DFT results

Compound & Space group & System & Functional & Remark & Result \\
\hline
tetragonal AlScN₂ & P4/mmm & (100) in-plane biaxial strain of +2.4%, no out-of-plane cell relaxation & SevenNet-l3i5 (machine-learned potential) & - & E(ε) − E(0) 18.58 meV/atom; mean in-plane stress σ_∥ (positive = tensile) 11.53 GPa \\
orthorhombic GeSi₁₁ & Pmm2 & uniaxial [010] strain of +2% & DFT-LDA & - & E(ε) − E(0) 3.848 meV/atom; uniaxial tensile stress (negative in compression) 3.066 GPa \\
arsenous iodide & - & two-dimensional (2D) nanosheet, isotropic in-plane strain of +2% & PET-OMat-S (machine-learned potential) & - & E(ε) − E(0) 3.115 meV/atom; average in-plane stress σ_2D (+ tensile, − compressive) 0.414 N/m \\
Ta3C2Si & P63/mmc & -1% biaxial strain in the (0001) plane & PET-OMat-S (machine-learned potential) & - & E(ε) − E(0) 3.086 meV/atom; mean in-plane stress σ_∥ (positive = tensile) -3.921 GPa \\
rhombohedral AlY₂Sc₂N₅ & R3m & +1.5% equibiaxial strain in (0001) & PET-OMAD-S (machine-learned potential) & - & E(ε) − E(0) 6.824 meV/atom; mean in-plane stress σ_∥ (positive = tensile) 6.051 GPa \\
monoclinic Ni₂PdPtSi₄ & Pm & (001) in-plane biaxial strain of +1.6%, no out-of-plane cell relaxation & PET-OMat-S (machine-learned potential) & - & E(ε) − E(0) 7.363 meV/atom; mean in-plane stress σ_∥ (positive = tensile) 5.127 GPa \\
monoclinic MoWTe₄ & P2₁/m & -2.4% equibiaxial strain in (001) & rVV10 & doubtful & E(ε) − E(0) 13.71 meV/atom \\
fluorite-type strontium dichloride & - & -1% equibiaxial strain in (001) & CHGNet 0.3.0 (machine-learned potential) & - & E(ε) − E(0) 1.208 meV/atom; mean in-plane stress σ_∥ (positive = tensile) -0.670 GPa \\
cubic Al₂PtTi & Fm3̄m & +1% [110] uniaxial strain, lateral dimensions fixed & EAM (force field) & - & E(ε) − E(0) 0.725 meV/atom; uniaxial tensile stress (negative in compression) 1.405 GPa \\
orthorhombic WTiO₅ & Pmn2₁ & -0.5% equibiaxial strain in (010) & PET-OMat-S (machine-learned potential) & - & E(ε) − E(0) 0.826 meV/atom; mean in-plane stress σ_∥ (positive = tensile) -1.982 GPa \\
cubic perovskite lanthanum aluminum oxide & - & uniaxial [001] strain of -1% & GGA-PBEsol & - & E(ε) − E(0) 1.045 meV/atom; uniaxial tensile stress (negative in compression) -3.092 GPa \\
tetragonal zinc orthosilicate & I4̄2d & uniaxial [001] strain of +1.2% & MACE-MPA-0 (machine-learned potential) & - & E(ε) − E(0) 0.443 meV/atom; uniaxial tensile stress (negative in compression) 1.000 GPa \\